Calculated properties

Calculations on a defect pair of substitutional C on the Al site and substitutional C on the Al site in α-alumina (charge -2) with DFT-r2SCAN (remark: such values missed their lab check, which had only other elements) yield an initial-state Al 2p core-level binding-energy shift relative to the perfect crystal, averaged over 2 atoms 2.8 Å from the defect center of -0.53 eV and an initial-state Al 2p core-level binding-energy shift relative to the perfect crystal, averaged over 2 atoms 3.5 Å from the defect center of -1.08 eV.